Calculated properties

| formula | case | theory | remark | result |
|---|---|---|---|---|
| Ni2P/GaN(000-1) | - | r2SCAN with HSE06 band edges | this method failed its lab check | Φ_Bn 0.61 eV; Φ_Bp 2.55 eV |
| substitutional Bi on the Ge/Si site at the NiSi0.5Ge0.5(10-1)/Si0.5Ge0.5(111) interface | 1.88×10¹⁴ cm⁻² | r²SCAN | an idealized interface; this method failed its lab check | ΔE (substituting for Ge in bulk Si0.5Ge0.5, relative to the main interface site) 1.03 eV; ΔE (substituting for Si in bulk Si0.5Ge0.5, relative to the main interface site) 1.08 eV; energy at the Si site in the sixth atomic layer of Si0.5Ge0.5 relative to the main interface site 1.02 eV; energy relative to the main interface site (Ge site, third atomic layer of Si0.5Ge0.5) 0.70 eV; relative energy when substituting for Ge in the first Si0.5Ge0.5 atomic layer (main interface site = 0) 0.18 eV; relative energy when substituting for Si in the first NiSi0.5Ge0.5 atomic layer (main interface site = 0) 0.02 eV |
| In0.3125Al0.4375Ga0.25As0.8125Sb0.1875–InxGa1−xAs (x = 0.5) heterointerface, pseudomorphic on InP(001) | - | HSE06 + spin-orbit coupling | - | conduction band discontinuity ΔE_c (positive if higher in the second layer) -0.529 eV; valence band discontinuity ΔE_v (positive if higher in the first layer) -0.018 eV; calculated band gap of the first layer 1.199 eV; calculated band gap of the second layer 0.652 eV |
| I41/a BaAu2O4(100) on 4H SiC(10-10) | - | r2SCAN+rVV10 | - | W_sep 4.43 J m⁻²; shortest interfacial contact distance 1.61 Å; interface dipole 0.43 eV |